DFT results

AuBe5-type HfNi₅, Pt incorporated on the Ni sublattice (16-fold site), 1 in 20 / DFT-PBEsol / substitution energy -1.09 eV
Mo₂S₂SeTe (#156), P incorporated on the Te sublattice, 1 in 4 / DFT-r2SCAN (remark: doubtful: it includes the strain energy of another functional's geometry) / substitution energy 0.11 eV
HfZrSnSe₆ (#156), As incorporated on the Se sublattice (site 6 of 6), 1 in 24 / PET-OMat-S+D3(BJ) (machine-learned potential) / substitution energy 2.06 eV
Ta₃WN₄ (#187), Mo incorporated on the Ta sublattice (site 2 of 2), 1 in 12 / AM05 (remark: doubtful: it includes the strain energy of another functional's geometry) / substitution energy 1.63 eV
Ca₃BN₃ (#123), C incorporated on the N sublattice (next to 1 B), 1 in 12 / DFT (LDA) / substitution energy 3.83 eV
rutile germanium oxide, In incorporated on the Ge sublattice, 1 in 8 / PET-MAD-S 1.6 (machine-learned potential) / substitution energy 2.75 eV
Sr₂MgB₂S₆ (#12), N incorporated on the S sublattice (3-fold site), 1 in 18 / r2SCAN+D3(BJ)-ATM (remark: doubtful: it includes the strain energy of another functional's geometry) / substitution energy 1.67 eV
Fe₆Al₂C (#123), Mn incorporated on the Fe sublattice (14-fold site), 1 in 24 / SevenNet-l3i5 (machine-learned potential) / substitution energy -0.05 eV
Hf₂Mo₂C₃ (#160), Nb incorporated on the Mo sublattice (3-fold site), 1 in 8 / DFT-PBEsol / substitution energy -0.45 eV
NaCdP (P63mc), In substituting for Cd, 1 in 8 / PW91 (remark: doubtful: it includes the strain energy of another functional's geometry) / substitution energy 0.34 eV
PbSi₁₁ (#156), B incorporated on the Si sublattice (site 5 of 11), 1 in 44 / PET-OMAD-S (machine-learned potential) / substitution energy 0.49 eV
stannic sulfide (SnS₂) (#141), Al incorporated on the Sn sublattice, 1 in 8 / MACE-MPA-0+D3(BJ) (machine-learned potential) / substitution energy -1.01 eV
ZrTiPt₂Si₂ (#31), Sn incorporated on the Si sublattice (next to 4 Pt, 3 Ti and 2 Zr), 1 in 8 / SCAN (remark: doubtful: it includes the strain energy of another functional's geometry) / substitution energy 1.79 eV
Mg₂SnZn₃S₃Se₃ (#157), Sb incorporated on the Se sublattice, 1 in 9 / DFT-r2SCAN (remark: doubtful: it includes the strain energy of another functional's geometry) / substitution energy 2.15 eV
Mg2Zn5O7 (R3m), Ga substituting for Zn (site 5 of 5), 1 in 15 / PET-OMat-S (machine-learned potential) / substitution energy 0.03 eV
InGa3Te2Se2 (P3m1), Pb substituting for Ga (site 2 of 3), 1 in 12 / PET-OMat-S+D3(BJ) (machine-learned potential) / substitution energy 1.11 eV
B20 rhodium monogermanide, Sb incorporated on the Ge sublattice, 1 in 16 / optB88-vdW (remark: doubtful: it includes the strain energy of another functional's geometry) / substitution energy 0.82 eV
Co9S8 (I4/mmm), P substituting for S (5-fold site), 1 in 16 / DFT-PBEsol / substitution energy 0.14 eV
W₃MoS₈ (#187), vanadium incorporated on the Mo sublattice, 1 in 4 / rVV10 / substitution energy -0.03 eV
B2 LaZn, Li incorporated on the Zn sublattice, 1 in 16 / DFT-PBE / substitution energy 0.68 eV
WNbO₄ (#187), Al incorporated on the Nb sublattice, 1 in 4 / DFT (LDA) (remark: doubtful: it includes the strain energy of another functional's geometry) / substitution energy 1.18 eV
InAl₂P₃ (#8), Cd incorporated on the In sublattice, 1 in 6 / DFT-PBE / substitution energy 1.09 eV
LaAlTe₃ (#119), Sr incorporated on the La sublattice, 1 in 5 / PET-MAD-S 1.6 (machine-learned potential) / substitution energy 0.41 eV
NaCrSe2 (R-3m), Mg substituting for Na, 1 in 7 / SevenNet-0 (machine-learned potential) / substitution energy 0.20 eV
Mg₂AlN₂I (#119), Co incorporated on the Mg sublattice (4-fold site), 1 in 10 / SevenNet-0 (machine-learned potential) / substitution energy 2.33 eV
Ge₆STe₅ (#1), Cu incorporated on the Ge sublattice (site 4 of 6), 1 in 12 / DFT (LDA) / substitution energy 0.52 eV
In₃AsSb₂ (#8), Te incorporated on the As sublattice, 1 in 5 / AM05 (remark: doubtful: it includes the strain energy of another functional's geometry) / substitution energy -0.08 eV
tausonite (strontium titanium oxide), Nb incorporated on the Ti sublattice, 1 in 7 / DFT-PBEsol / substitution energy 1.14 eV
SnOS (#198), Ta incorporated on the Sn sublattice, 1 in 8 / PET-OMat-S (machine-learned potential) / substitution energy -3.63 eV
HfRu₂IrO₈ (#71), N incorporated on the O sublattice (next to 1 Hf and 2 Ru), 1 in 16 / MACE-MPA-0 (machine-learned potential) / substitution energy 3.47 eV
In₅Ga₂AlSb₈ (#38), Si incorporated on the Ga sublattice, 1 in 4 / PET-MAD-S 1.6 (machine-learned potential) / substitution energy 1.05 eV
HfNbZr₂Ti₂N₆ (#6), vanadium incorporated on the Zr sublattice (site 1 of 2), 1 in 4 / SevenNet-0 (machine-learned potential) / substitution energy 1.84 eV